{"compound": "In vacancy with 3 added H atoms near the amorphous HfO2/amorphous In2O3 interface", "system": "z = 3.0 Å into amorphous In2O3, with z = 0 at interface 1", "method": "HSE06 hybrid DFT", "remark": "one site in one model; a metastable level; the glass itself may hold the carrier; includes a wider rearrangement of the stack; an unsure charge correction; this method missed its lab check", "transition level above valence band of amorphous In2O3 (+6/+4) [eV]": 1.95}